DFT results

When BiGaO₃ (space group R3c) is calculated with PET-MAD-S 1.6 (machine-learned potential), the volume is 12 Å³ per atom.
When MgCN₂ (magnesium cyanamide) (space group P6₃/mmc) (at a pressure of 4.5 GPa) is calculated with DFT (PBEsol), the volume is 10 Å³ per atom.
When Hf₆MoWCo₄ (space group I4/mmm) is calculated with AM05, the density of states within about 0.4 eV of the Fermi level is 0.868 states/eV per atom.
We ran r²SCAN+SOC on V₃Ge (space group P4/mmm) and found that its formation energy is -0.3 eV per atom. Experimentally, V3Ge (cubic, Pm-3n) has a formation enthalpy of -141.2 kJ/mol (298 K).
When CdHg₂S₂Se (space group R3m) is calculated with DFT (PBEsol), the elastic constant C44 is 12.85 GPa, the Poisson's ratio (Hill average) is 0.375, the longitudinal speed of sound in a polycrystal is 3.344 km/s, the transverse speed of sound in a polycrystal is 1.493 km/s and the elastic Debye temperature is 168.8 K.
When InBiSbTe (space group P1̄) is calculated with PET-OMat-S (machine-learned potential), the bulk modulus is 21 GPa.
When Co₃PtN (space group Pm3̄m) is calculated with DFT (r2SCAN) (remark: without LO-TO splitting), the highest zone-center phonon is 600 cm⁻¹.
We ran DFT (PBEsol) on Cs₂PbCl₂Br₂ (space group I4/mmm) and found that its electron effective mass is 0.31 electron masses.
When MgRuAs (space group P4/nmm) is calculated with HSEsol, the density of states within about 0.2 eV of the Fermi level is 0.458 states/eV per atom.
We ran SCAN+rVV10 on In2S (space group Cmcm) (-4.5% biaxial strain in the (001) plane) and found that its density of states within about 0.2 eV of the Fermi level is 0.206 states/eV per atom, its energy relative to the unstrained cell is 52.21 meV/atom and its mean in-plane stress, positive in tension is -8.079 GPa.
When Ir₂InPb (space group P4/mmm) (in the Ir₂InGa lattice) is calculated with DFT (PBEsol) (remark: without LO-TO splitting), the highest zone-center phonon is 237 cm⁻¹.
We ran DFT (r2SCAN) on Ru₂Ni₂Co (space group Immm) and found that its formation energy is 0.2 eV per atom.
We ran hybrid DFT (HSE06) on WNi₂Al (space group P4/mmm) and found that its calculated band gap is 0.0 eV.
When AgAlSnS4 (space group I-4) is calculated with hybrid DFT (HSE06), the calculated smallest direct gap is 2.925 eV.
We ran N12 on Ga₂TaAsO₈ (space group Cmmm) and found that its calculated band gap is 1.1 eV.
When MgGaAsO (space group Pca2₁) is calculated with DFT (PBEsol), the transverse speed of sound in a polycrystal is 2.742 km/s and the elastic Debye temperature is 356.9 K.